Calculated properties

KGd(CO3)F2 in #70; r2SCAN meta-GGA; magnetic moment 0.88 μB per atom